Computed values

According to PBE, SrHgPCl in Pmm2, #25 has a density of 5.000 g/cm³, a mean distance to the nearest neighbour of 2.753 Å, a lattice constant a of 4.492 Å, a lattice constant b of 6.072 Å, a lattice constant c of 4.319 Å and a mean distance from the Cl site to its 6 nearest neighbours of 3.241 Å.
According to PET-MAD-S 1.6 (machine-learned potential), Al₂NP in R3m, #160 has an energy of formation of -0.81 eV/atom.
At the PET-OMat-S (machine-learned potential) level, Ge2Sc2STe4 in Cm shows an energy of formation of -0.72 eV/atom.
At the PET-OMAD-S (machine-learned potential) level, ScInN₂ in C2/m, #12 shows an energy of formation of -0.91 eV/atom.
At the PET-OMat-S (machine-learned potential) level, CaIn₂Si₂ in P4mm, #99 shows an energy of formation of 0.06 eV/atom.
According to HSE06@PBE, a 2D sheet of In₂GaSe₂S (uniaxial strain ε_xx = +1.5%, x ∥ shortest lattice vector) has a calculated smallest direct gap of 2.374 eV.
According to rev-vdW-DF2, CdI2-type HfSe₂ has a volume of 24.8 Å³/atom.
According to PBEsol, Ni₃In₄ in I4/mmm, #139 has a volume of 16.3 Å³/atom.